Computed values

Calculations on Y$_6$SeS$_5$ [C2/m] with r2SCAN yield a C44 of 75.2 GPa, a C55 of 75.1 GPa, a C66 of 49.5 GPa, a C15 of -35.0 GPa, a C25 of 35.1 GPa and a C35 of 0.2 GPa. With r2SCAN, we obtain for Ni$_3$Cu$_3$Zn$_2$ [Pmmm] a C44 of 113 GPa, a C55 of 117 GPa and a C66 of 99.9 GPa. Calculations on AgNb3O8 [Ibam] with r2SCAN yield a C11 of 252 GPa, a C12 of 152 GPa, a C13 of 111 GPa, a C22 of 337 GPa, a C23 of 202 GPa and a C33 of 295 GPa. Calculations on Pd5Te [C2/m] with r2SCAN yield a C11 of 190 GPa, a C12 of 145 GPa, a C13 of 107 GPa, a C22 of 190 GPa, a C23 of 124 GPa and a C33 of 192 GPa. With r2SCAN, we obtain for TiV2Al3 [Cmmm] a C11 of 147 GPa, a C12 of 110 GPa, a C13 of 76.5 GPa, a C22 of 151 GPa, a C23 of 92.9 GPa and a C33 of 192 GPa. With r²SCAN+rVV10, we obtain for Ba11Nb6S28 [P1] a C24 of 1.1 GPa, a C25 of -0.5 GPa, a C26 of -1.1 GPa, a C34 of 2.0 GPa, a C35 of -0.4 GPa and a C36 of 0.4 GPa. Calculations on Li3NpS4 [P2/c] with r2SCAN yield a C46 of -3.9 GPa. Calculations on NaRu$_2$O$_4$ [Pnma] with r2SCAN yield a C11 of 270 GPa, a C12 of 108 GPa, a C13 of 121 GPa, a C22 of 275 GPa, a C23 of 134 GPa and a C33 of 298 GPa. With r²SCAN+rVV10, we obtain for CoTeS [P3m1] a C11 of 141 GPa, a C12 of 57.6 GPa, a C13 of 41.2 GPa, a C33 of 46.9 GPa, a C44 of 15.9 GPa and a C14 of -10.1 GPa. With r2SCAN, we obtain for Nb$_5$W$_4$Rh [P4/mmm] a C11 of 373 GPa, a C12 of 191 GPa, a C13 of 164 GPa, a C33 of 381 GPa, a C44 of 54.0 GPa and a C66 of 66.5 GPa. Calculations on Mg$_2$GaCrN$_4$ [Pmn2$_1$] with r2SCAN yield a C44 of 76.4 GPa, a C55 of 70.6 GPa and a C66 of 51.8 GPa. Calculations on Ti4GeC3 [P63/mmc] with r2SCAN yield a C11 of 413 GPa, a C12 of 99.7 GPa, a C13 of 102 GPa, a C33 of 374 GPa and a C44 of 154 GPa. Calculations on KLi3GeO4 [P-1] with r2SCAN yield a C24 of 8.4 GPa, a C25 of -1.9 GPa, a C26 of 4.8 GPa, a C34 of 5.1 GPa, a C35 of -0.6 GPa and a C36 of 1.2 GPa. With r2SCAN, we obtain for Hg [Cmmm] a C44 of 0.9 GPa, a C55 of 0.9 GPa and a C66 of 4.3 GPa. Calculations on ErMg$_2$ Laves phase with r2SCAN yield a C11 of 84.2 GPa, a C12 of 32.1 GPa, a C13 of 22.8 GPa, a C33 of 93.3 GPa and a C44 of 23.4 GPa. Calculations on K$_2$Si$_4$O$_9$ [P$\bar{1}$] with r2SCAN yield a C45 of 3.1 GPa, a C46 of -2.4 GPa and a C56 of 1.4 GPa. With r2SCAN, we obtain for GdNiIn [P$\bar{6}$2m] a C11 of 134 GPa, a C12 of 59.8 GPa, a C13 of 77.8 GPa, a C33 of 110 GPa and a C44 of 57.7 GPa. Calculations on Hf$_2$Pt$_9$In [P4/mmm] with r2SCAN yield a C11 of 330 GPa, a C12 of 192 GPa, a C13 of 190 GPa, a C33 of 322 GPa, a C44 of 114 GPa and a C66 of 123 GPa. With r2SCAN, we obtain for CaSc$_4$Pd$_5$ [P4/mmm] a C11 of 147 GPa, a C12 of 80.2 GPa, a C13 of 69.7 GPa, a C33 of 167 GPa, a C44 of 34.4 GPa and a C66 of 43.2 GPa. Calculations on CsUNbO6 [P21/c] with r2SCAN yield a C46 of -5.2 GPa. With r2SCAN, we obtain for Rb$_2$KHoF$_6$ [P2$_1$/c] a C11 of 49.2 GPa, a C12 of 31.4 GPa, a C13 of 24.4 GPa, a C22 of 52.8 GPa, a C23 of 21.1 GPa and a C33 of 58.5 GPa. With r²SCAN+rVV10, we obtain for monoclinic Br4InK2Rb [P2/m] a C44 of 14.1 GPa, a C55 of 14.3 GPa, a C66 of 8.8 GPa, a C15 of -7.7 GPa, a C25 of 7.5 GPa and a C35 of 0.0 GPa. With r2SCAN, we obtain for Sc$_6$PdP$_2$S$_3$ [C2/m] a C46 of -10.2 GPa. With r2SCAN, we obtain for Mn$_5$Co$_6$As [Immm] a C11 of 372 GPa, a C12 of 151 GPa, a C13 of 92.1 GPa, a C22 of 315 GPa, a C23 of 148 GPa and a C33 of 372 GPa. Calculations on VFe$_6$Al$_5$ [C2/m] with r2SCAN yield a C11 of 230 GPa, a C12 of 60.4 GPa, a C13 of 14.9 GPa, a C22 of 230 GPa, a C23 of 76.9 GPa and a C33 of 235 GPa. Calculations on Mg$_3$Ag$_4$In [R$\bar{3}$m] with r2SCAN yield a C11 of 136 GPa, a C12 of 52.3 GPa, a C13 of 37.8 GPa, a C33 of 149 GPa, a C44 of 26.5 GPa and a C14 of -21.8 GPa. With r2SCAN, we obtain for Ru$_2$RhPt [P4mm] a C11 of 596 GPa, a C12 of 113 GPa, a C13 of 210 GPa, a C33 of 478 GPa, a C44 of 184 GPa and a C66 of 130 GPa. Calculations on SrAgScTe$_3$ [P2$_1$/m] with r²SCAN+rVV10 yield a C11 of 48.0 GPa, a C12 of 24.4 GPa, a C13 of 37.2 GPa, a C22 of 86.7 GPa, a C23 of 31.6 GPa and a C33 of 64.2 GPa. Calculations on Zr$_4$CuC$_2$N [R$\bar{3}$m] with r2SCAN yield a C11 of 367 GPa, a C12 of 91.5 GPa, a C13 of 123 GPa, a C33 of 247 GPa, a C44 of 115 GPa and a C14 of -22.6 GPa. Calculations on MnGaAl3 [Imma] with r2SCAN yield a C44 of 62.8 GPa, a C55 of 19.1 GPa and a C66 of 46.7 GPa. Calculations on CoNi$_5$Zn$_4$ [P4/mmm] with r2SCAN yield a C11 of 284 GPa, a C12 of 89.0 GPa, a C13 of 160 GPa, a C33 of 213 GPa, a C44 of 124 GPa and a C66 of 62.5 GPa. With r2SCAN, we obtain for VNiIr [Cm] a C46 of 8.2 GPa.